the reaction CH3C(CH2)OH* → CH3C(CH2)O* + H* on Pt(111) was studied in optB88-vdW//rev-vdW-DF2 (remark: not checked against measurements), where its reaction energy with each species adsorbed separately equals 0.16 eV.

Within r2SCAN+rVV10, the etch step (*O)SiF3 + CF2(g) → SiF3-CF2-*O (CF2 inserting into the Si-O back bond; once the site has reacted with 2 HF) on amorphous SiO2 with 4.1 × 10¹⁴ F atoms/cm² (pre-reaction Si–F 1.56/1.57/1.57 Å, Si–O 1.60 Å at the reacting Si, 1.60 Å bond cleaved, 1.45 nm² in-plane cell) (remark: not checked against measurements; an adsorbed atom ends beneath the surface; one patch of a glass that a learned potential made; one site of one small amorphous model; the surface is metastable, as it has a lower form) is found to have a net energy change from non-interacting reactants to product at the preferred site among those tested of -1.14 eV.

the clean m-HfO2(-111) surface with an adsorbed Re_2 cluster (lowest in energy among the flat-lying isomers) was studied in r2SCAN+rVV10, where its d_min(Re-Re) in the cluster equals 2.22 angstrom, its d_min to surface O equals 2.08 angstrom, its cluster charge by Bader (QTAIM) partitioning equals 0.32 e, its μ_spin(cluster), Hirshfeld equals 1.8 μ_B and its metal–support adhesion energy of the whole cluster, with the free cluster held in its adsorbed shape (positive if bound) equals 4.48 eV.

The reaction Nb-O + NH3 → Nb-NH2 + H-O of one molecule with one Nb-O bond in Nb2O5 in non-crystalline form (average of 3 typical bonds) was studied in PBE0-D3(BJ) on r2SCAN+rVV10 geometries (remark: the same calculation in r2SCAN+rVV10 missed its lab check on reaction energies; a learned potential made the glass; the search is unsure in glasses with a metal; at some sites the attacked bond doesn't fully break), where its net reaction energy E_rxn (reference: molecule in vacuum and empty glass matrix, negative values favorable) equals 0.40 eV.

An O atom (bonded to 2 In and 1 Ga; 2.68 Å from the defect) at an O vacancy holding one H (charge -1; as H on metal; the missing O was bonded to 1 In and 2 Ga; nearest metals Ga at 1.7 Å, In at 2.0 Å, Ga at 3.0 Å, Ga at 3.5 Å and Ga at 3.5 Å) in indium gallium oxide (amorphous, 1 In per 1 Ga) was studied in HSE06 on r2SCAN geometries (remark: such values missed their lab check; a learned potential made the glass; it may ionize in a larger cell; metals trap two of the electrons, and in HSE06 such forms are almost never as stable as charge +1; includes a lasting rearrangement of the glass), where its C_Q (e²qQ/h) of ¹⁷O equals 4.97 MHz.

Within ωB97M-V/SMD//B3LYP-D4, F⁻ cleavage of Si-C in SiF3-C2H5(aq), a cluster model of a low-κ film as made or after plasma (explicit solvation by 3 further H2O, 1 mol dm⁻³ etchant, by an associative mechanism) (remark: this method missed its lab check) is found to have a Gibbs free energy of activation ΔG‡ at 25 °C for the greatest climb from the reactants or any previously reached minimum (whether or not on the path) of 126.6 kJ/mol, a decadic logarithm of the Eyring–Polanyi rate per bond in s⁻¹ at 25 °C with etchant at 1 mol dm⁻³ of -9.4 and a log k_2 (Eyring, per bond, k_2 in M⁻¹ s⁻¹, 25 °C, infinite dilution) of -8.7.

an O vacancy in the interfacial region between Al2O3 and the As-terminated In0.5Ga0.5As(001) substrate (1.8 Å into amorphous Al2O3 from interface 1, the upper As-terminated In0.5Ga0.5As(001) face against Al2O3, site bonded to 4 Al) was studied in HSE (remark: one site in one model; the carrier is trapped on other atoms nearby), where its integrated spin density in charge state +1 equals 1 μ_B, its smallest Al-Al interatomic distance across the vacant site (charge state +1) equals 2.62 angstrom and its Hirshfeld spin population of the most spin-polarized atom, As, charge state +1 equals 0.64 μ_B.

Within ωB97M-V/SMD//B3LYP-D4, the aqueous-phase hydrolysis of the Sc-O linkage by water in the Sc(OH)2(H2O)-OSc(OH)2(H2O) cluster representing Sc2O3 (hydrolysis in pure H₂O, 3 explicit waters in addition to the reactants) (remark: this method missed its lab check; the change with temperature is unreliable; the metal has fewer neighbors than in many solids, so may react far more easily than its film; the metal may hold too few waters; ωB97M-V's barriers on metals are below measured ones; forms with a further bridge, which can be much lower, were left out) is found to have a ΔG‡ at 80 °C (maximum rise in G from the reactants or any prior minimum) of 40.0 kJ/mol, a log₁₀(k_TST/s⁻¹) per bond (pure H₂O, 80 °C) of 7.0, a ΔG‡ at 160 °C (maximum rise in G from the reactants or any prior minimum) of 42.3 kJ/mol and a log₁₀(k_TST/s⁻¹) per bond (pure H₂O, 160 °C) of 7.8.

Within r²SCAN, the complex formed by a missing zirconium atom and a missing oxygen atom (v_Zr–v_O) in ordered Hf0.5Zr0.5O2 (Pc, no. 7) (O site, 2 Hf + 1 Zr neighbours at a mean 2.11 Å, net moment 1 μB at charge +1 and 0 μB at charge 0, metastable form at charge 0) (remark: such barriers missed their lab check, and real ones can be far lower) is found to have an electron capture barrier E_b (classical, CCD, initial charge state q = +1) of 1.02 eV.

Within rev-vdW-DF2 on r2SCAN+rVV10 geometries, one Br atom on free-standing monolayer 1H-MoS2 with O in place of one S of the upper face (where it lands from below) is found to have a total spin magnetic moment of 1 μ_B.

Within rev-vdW-DF2, an ordered monolayer of the aminosilane C10H17NSi (O-H* + R-SiMe2(NMe2) → O-SiMe2R* + HNMe2, R = phenyl) on hydroxylated (-111) surface of monoclinic ZrO2, with 4.5 bridging OH per square nanometre (molecular coverage 2.25 nm⁻², 1 per periodic cell) (remark: this kind of calculation missed its lab check; such tilts were far too large) is found to have an inclination of the molecular tails to the surface normal of 52 deg.

Within HSE06 on r2SCAN geometries, a single interstitial Co atom in a-TiSi2O6 (averaged over the lowest-energy site in each cell) (remark: not checked against measurements; a learned potential made the glass; charge or spin leaves the guest in some cells; this method may prefer other sites) is found to have a charge-state transition level (0/+) referenced to the VBM of 4.37 eV.

Cu(hfac)(cod) adsorbed on Al-terminated θ-CuAl2(001) precovered with 21.9 Cu per nm² (1.83 nm² cell, cod: 1,5-cyclooctadiene, hfac: hexafluoroacetylacetonate) was studied in rev-vdW-DF2 (remark: the surface itself rearranges; the layer rearranges into a lower form than its reference; an adsorbed state may be short-lived; it may split as it lands; the layer is metastable), where its shortest bond between an Cu atom of the adsorbate and an Cu atom of the surface equals 2.52 angstrom, its closest O(ads)–Cu(surf) contact equals 2.08 angstrom, its closest C(ads)–Cu(surf) contact equals 2.23 angstrom, its longest intra-adsorbate C-C bond length equals 1.55 angstrom, its longest intra-adsorbate Cu-C bond length equals 2.25 angstrom and its longest intra-adsorbate O-C bond length equals 1.27 angstrom.

Within RPBE on rescaled r2SCAN geometries, an unsupported 1.11-nm-thick nanosheet with (0001) faces, made of MoP (P-6m2, no. 187) (7 atomic layers thick, Mo-terminated top and bottom, top side covered with 5.5 ordered Cl adatoms per nm²) (remark: not checked against measurements; the adsorbed atoms are so close that they probably repel and overlap) is found to have a [E(slab + n Cl) − E(slab) − (n/2) E(Cl2)]/n without ZPE of -2.73 eV.

tetragonal (P42/nmc) HfO2 with La on 6.25% of the cation sites and P on 6.25% of the cation sites (stress-free, one quasi-random Hf28La2P2O64 cell) was studied in HSE (remark: not checked against measurements; the tetragonal cell is distorted, and is tetragonal only on average), where its smallest pseudocubic lattice constant equals 5.114 angstrom, its intermediate pseudocubic lattice parameter equals 5.123 angstrom and its longest pseudocubic lattice parameter equals 5.207 angstrom.

Within ωB97X-D3(BJ), the reactant complex (RC) for the insertion reaction TaBr5 + GeH2 → Ta(GeH2Br)Br4 in the gas phase (spin-zero state) is found to have a ΔS(298 K, 1 bar) relative to separated reactants of -152.7 J/(mol K), a d(Ta–H) of the additional bond between the reactants of 1.93 angstrom, a bond order (Mayer) of the additional Ta···H bonding interaction between the reactants of 0.43 and a Hirshfeld group charge Q of the atoms originating from the first reactant of 0.01 e.

Within HISS, an interstitial N2 molecule in amorphous In-Ga-Zn oxide (In:Ga:Zn = 4:1:1) (remark: a learned potential made the glass; not checked against measurements; a lower hop is often missed; one hop doesn't show how mobile it is) is found to have a standard deviation of the lowest single-hop N2 migration barrier over void-adjacent sites in charge state 0 of 0.65 eV.

the reaction ScI3* → ScI2* + I* on Al/Sc-terminated Al3Sc(111) precovered with 8.6 CH3 per nm² (1.16 nm² cell) was studied in r2SCAN+rVV10//rev-vdW-DF2 (remark: the same calculation in rev-vdW-DF2 missed its lab check on clean surfaces' barriers; it binds differently on the clean surface), where its change in transition-state energy from the clean surface, with both energies relative to the gas equals 3.05 eV.

Within GGA-PBEsol, the band of the umbrella of GeH3 bonded to Ge (one mode per cell) at the reacting site after the step GeH4(g) → GeH3* + H* (at two bonded surface atoms (bare Ge and bare Ge)) on otherwise H-covered Si(110) (1.3 nm² cell) (remark: not checked against measurements; the product may have lower forms) is found to have a surface-normal component of the infrared intensity per cell of 75 km/mol.

Within r2SCAN+rVV10, the reaction Al(CH3)3(g) → Al(CH3)2* + CH3* (dissociative adsorption; Al(CH3)2 goes to the N rest atom and CH3 to the Al adatom) at an adatom and the nearest rest atom (bare Al and bare N) on clean AlN(000-1)-2×2 with Al adatoms (1.00 nm² cell) is found to have a TS distance between the Al and N atoms that become bonded of 1.91 angstrom, a TS distance between the C and Al atoms that become bonded of 2.21 angstrom, a R(Al-C) in the transition-state geometry, bond broken of 2.17 angstrom and a lower bound on the TS imaginary frequency of 365 cm^-1.

Within r2SCAN ΔSCF on r2SCAN+rVV10 geometries, a C atom (in C2H6In; bonded to 3 H and In; one of 2 alike) of the adsorbed product of the step O-H* + InMe3 → O-InMe2* + CH4 on hydroxylated w-ZnO(10-10), 3.0 OH_t + 3.0 OH_b + 3.0 H2O per nm² (adsorbed at an areal density of 0.75/nm²) (remark: its lab check passed, but had no case like this; the product may have lower forms) is found to have a binding energy E_b of the carbon 1s level with respect to the vacuum level of the surface without adsorbates (calibrated to one measured line) of 288.66 eV.

Within r2SCAN+rVV10//rev-vdW-DF2, the reaction IrCp(CO)* → Ir(Cp)* + CO* on Ir(100) (remark: this method puts whole depositions too far uphill; an adsorbate's ring lies on the surface, and has nearly left its metal) is found to have a reaction energy with each species adsorbed separately of -0.38 eV.

Within LAK ΔSCF on r2SCAN geometries, the metal atom (of those within 4 Å) whose 1s level changes most at interstitial H (charge +1) in amorphous In-Zn oxide (In:Zn = 5:1) (remark: not checked against measurements; a learned potential made the glass; some sites include a lasting rearrangement of the glass) is found to have a site-to-site variation (1σ) in the In 3d core-level shift across the 21 sites where the atom in question is In of 0.23 eV and a site-to-site variation (1σ) in the Zn 2p core-level shift across the 7 sites where the atom in question is Zn of 0.39 eV.

Within B3LYP-D4/C-PCM, the second intermediate in the aqueous cleavage of the Si-O bond of SiF3-OSiH3 (a cluster model of SiO2) by acetic acid (3 further explicit waters, etchant at 1 mol/L, associative path; at this point: adduct) is found to have a d(Si–O) for the bond to the leaving group of 1.743 angstrom.

Within rev-vdW-DF2, CH3O adsorbed on Mo(110) precovered with 2.3 acac per nm² (1.75 nm² cell, acac: acetylacetonate) (remark: this method missed its lab check on clean surfaces; the layer has a lower arrangement that the search missed; the clean surface's cell may differ in width) is found to have a shift in adsorption energy vs. the clean surface (positive if weaker) of 0.20 eV.

Within r²SCAN, Ti substituting for W at the coincidence interface of tetragonal WSi2(110) with N-terminated TiN(111) (substituting on the most open W site, one solute atom per 0.71 nm², matched at 4:9 surface cells, rotated by 0.2°, TiN strained by 1.2% and 0.4%) (remark: not checked against measurements; an idealized interface, with no sites tried inside the TiN) is found to have an impurity segregation energy with respect to a substitutional lattice site in bulk WSi2 (negative if bound) of 0.47 eV.

Within GGA-PBEsol, the band of the wag of BH2 bonded to B and N (the lower in wavenumber of 2 such; 2 modes per cell) at the reacting site after the step N-H* + B2H6 → N-B2H5* + H2 on β-Si3N4(0001) with 6.0 NH2 and 6.0 NH per nm² (1.5 nm² cell) (remark: not checked against measurements; the product may have lower forms; rough, from few k-points) is found to have an I_IR per cell (in-plane, x + y) of 200 km/mol.

Within rev-vdW-DF2, an ordered monolayer of the aminosilane C11H19NSi (O-H* + R-SiMe2(NMe2) → O-SiMe2R* + HNMe2, R = benzyl) on fully OH-capped 4H-SiC(0001) surface, one OH per topmost Si (molecular coverage 2.44 nm⁻², 1 per periodic cell) (remark: this kind of calculation missed its lab check; on the hexagonally stacked one of this polytype's two terraces; such changes were mostly too negative; the uncoated slab has two close forms, which differ in work function) is found to have a coating-induced work function change Δφ from the vacuum level shift under flat-band conditions of 0.19 eV.

SiH2Cl2(a) → SiH2Cl(a) + Cl(a) on Si-terminated TaSi2(10-12) predosed to a coverage of 17.7 Ta atoms/nm² (lateral cell area: 1.53 nm²) was studied in rev-vdW-DF2 (remark: this method missed its lab check on clean surfaces' barriers; the layer has a lower arrangement that the search missed; the surface itself rearranges; the clean surface's value is doubtful; further bonds break past the saddle), where its change in transition-state energy from the clean surface, with both energies relative to the gas equals -2.86 eV.

Within ωB97M-V//ωB97X-D3(BJ), the reaction of Hf(NH2)Cl3 with NH3 to form Hf(NH2)2Cl2 and HCl in the gas phase (remark: this method missed its lab check on transition metals' reaction enthalpies) is found to have a H(products) − H(reactants) at 298 K of 82.0 kJ/mol, a reaction Gibbs free energy (T = 100 °C, p = 1 bar) of 87.3 kJ/mol, a reaction Gibbs free energy (T = 200 °C, p = 1 bar) of 88.1 kJ/mol, a reaction Gibbs free energy (T = 300 °C, p = 1 bar) of 88.7 kJ/mol and a reaction Gibbs free energy (T = 400 °C, p = 1 bar) of 89.0 kJ/mol.

The complex formed by a magnesium dopant on a boron site and antisite boron on the nitrogen sublattice (Mg_B–B_N) in hexagonal BN (at the measured lattice, charge 0, spin 1/2, about C1 symmetry, nucleus: N with 3 B at 1.45 to 1.47 Å, 2.52 Å from the atom with the most spin) was studied in r2SCAN on HSE06 geometries (remark: the sign means little, as η is near 1), where its quadrupolar coupling constant C_Q for nitrogen-14 equals 0.27 MHz.

The reaction Mg-O + HCl → Mg-Cl + H-O of one molecule with one Mg-O bond in MgSiO3 in non-crystalline form (at one typical 2.35 Å bond of the attacked MgO6 unit, leaving-group O attached to 1 Si and 3 Mg, its other bonds at 79°, 113° and 126° to this one) was studied in PBE0-D3(BJ) on r2SCAN+rVV10 geometries (remark: a learned potential made the glass; the molecule splits at another bond first), where its computed E_g(Γ) of the product cell equals 6.03 eV.